Computed values

Calculations on Nb<sub>2</sub>CSi in Pmmn (at 4 GPa) with PW91 yield a density of states N(E) averaged over approximately E<sub>F</sub> ± 0.2 eV of 0.546 states/eV per atom.
With GGA-PBE, we obtain for AuCu3-type YSn<sub>3</sub> in Pm-3m (on the lattice of YIn3) a density of states N(E) averaged over approximately E<sub>F</sub> ± 0.2 eV of 0.548 states/eV per atom, a Fermi-surface average of v<sub>F</sub> of 7.348 10⁵ m/s, a VRH shear modulus G of 20.96 GPa, a Young's modulus (Voigt–Reuss–Hill average) of 57.20 GPa, an elastic stiffness c11 of 84.12 GPa and an elastic stiffness c12 of 63.42 GPa.